Compound  Symmetry  Theory  ΔH$_{f}$ [eV/atom]
FeVCs$_{2}$F$_{8}$  #13  PBE+U  -3.04